Calculated properties

formula  case  functional  remark  ΔEel(quartet → doublet) [eV]
gaseous Co(SiCl3)⁺  quartet, rearranged, cation of: (trichlorosilyl)cobalt  PBE0-D3(BJ)//ωB97X-D3(BJ)  the doublet is spin-contaminated, so the true gap may differ much; a ground state's spin is unsure  0.20
gaseous IrCl2Br⁺  quartet, cation of: bromodichloroiridium  ωB97M-V//ωB97X-D3(BJ)  a ground state's spin is unsure  0.01
gaseous NiOCl  name: chlorooxonickel  ωB97M-V//ωB97X-D3(BJ)  the doublet is spin-contaminated, so the true gap may differ much  0.27
gaseous IrS  name: iridium monosulfide  r2SCAN-D4//ωB97X-D3(BJ)  the doublet is spin-contaminated, so the true gap may differ much  0.47
gaseous TaCl2  name: tantalum dichloride  r2SCAN-D4//ωB97X-D3(BJ)  the doublet is spin-contaminated, so the true gap may differ much; a ground state's spin is unsure  0.16
gaseous MoO(OEt)  name: ethoxooxomolybdenum  r2SCAN-D4//ωB97X-D3(BJ)  the doublet is spin-contaminated, so the true gap may differ much  0.51
gaseous NbO  name: niobium monoxide  r2SCAN-D4//ωB97X-D3(BJ)  the doublet is spin-contaminated, so the true gap may differ much  0.43
gaseous CoCp(N2)⁺  quartet, cation of: (cyclopentadienyl)(dinitrogen)cobalt  r2SCAN-D4//ωB97X-D3(BJ)  the doublet is spin-contaminated, so the true gap may differ much  0.06
gaseous Mo(O)HCl⁺  quartet, rearranged, cation of: chlorohydridooxomolybdenum  ωB97M-V//ωB97X-D3(BJ)  -  0.55
gaseous ReO(OMe)⁺  quartet, cation of: methoxooxorhenium  PBE0-D3(BJ)//ωB97X-D3(BJ)  the doublet is spin-contaminated, so the true gap may differ much  0.56
gaseous CoMe2  name: dimethylcobalt  B2GP-PLYP-D3(BJ)//ωB97X-D3(BJ)  -  0.44
gaseous PtCl2⁺  quartet, cation of: platinum dichloride  r2SCAN-D4//ωB97X-D3(BJ)  -  0.14
gaseous Ru(O)H  name: hydridooxoruthenium  B2GP-PLYP-D3(BJ)//ωB97X-D3(BJ)  the doublet is spin-contaminated, so the true gap may differ much  0.51
gaseous Mo(O)Me  name: methyloxomolybdenum  r2SCAN-D4//ωB97X-D3(BJ)  the doublet is spin-contaminated, so the true gap may differ much  0.47
gaseous Ta(SH)⁻  quartet, anion of: (sulfanyl)tantalum  B2GP-PLYP-D3(BJ)//ωB97X-D3(BJ)  the doublet is spin-contaminated, so the true gap may differ much  0.45
gaseous NbO(OMe)⁻  quartet, anion of: methoxooxoniobium  ωB97M-V//ωB97X-D3(BJ)  the doublet is spin-contaminated, so the true gap may differ much; a ground state's spin is unsure  0.07